formula  system  functional  remark  result
amorphous HfO2 with 6.7 OH/nm²  tetrakis(ethylmethylamido)hafnium adsorbed, supercell area of 1.19 nm²  HSE06-D3(BJ)//r²SCAN+rVV10  not checked against measurements; a lower, reacted state exists; crowded by its periodic images; includes a rearrangement of the surface; one patch of a glass that a learned potential made  ΔE_ads for the molecularly adsorbed state (negative = stable) -2.26 eV
the gas-phase dissociative electron attachment e⁻ + Si(OH)2 → Si(OH) + OH⁻  -  PBE0-D3(BJ)//ωB97X-D3(BJ)  not checked against measurements  thermodynamic energy threshold E_thr at 0 K 3.60 eV
substitutional Al at a lattice site 2.3 Å below the stepped Mo(321) surface  -  rev-vdW-DF2  -  perpendicular height of aluminum measured from the outermost atoms of the clean surface -2.36 angstrom; distance of Al from the ideal lattice position 0.04 angstrom; d_min(Al–Mo) 2.69 angstrom; q_Bader(Al) 1.21 e; maximum host-atom displacement 0.19 angstrom
amorphous InGaZnO_x (In/Ga/Zn molar ratio 2/3/1)  Ga atom (neighbours O at 1.87, 1.89, 1.91, 1.93 and 2.00 Å; nearest metal Ga at 2.84 Å; 2.24 Å from the defect) at an O vacancy (charge +2; the missing O was bonded to 1 In and 2 Ga; nearest metals In at 2.2 Å, Ga at 2.2 Å, Ga at 2.3 Å, In at 3.4 Å and Zn at 3.4 Å)  r²SCAN ΔSCF  not checked against measurements; a learned potential made the glass; without the cell's charged background, about 0.2 eV higher per unit of positive charge  Ga 2p core-level binding energy shift relative to the Ga average in the defect-free film 0.49 eV